Simulation summary

According to transition-state theory on optB88-vdW//r2SCAN+rVV10 (no better than guessing on published processes), the initial uptake of tricarbonyl(cycloheptatriene)molybdenum after the inhibitor (dimethylamino)trimethylsilane (100 Pa; a full layer wherever it stays) on bare TiN(100) versus amorphous Al2O3 with 7.2 OH per nm² (precursor at 10 Pa) (remark: r2SCAN+rVV10 missed its lab check on sticking probabilities; first steps on ideal surfaces, not a film's selectivity; one patch of a glass that a learned potential made; the slab has a lower form; this approach missed its lab check on selectivity) has a log10 of the uptake rate on TiN(100) over that on Al2O3 (150 °C) of 23.0.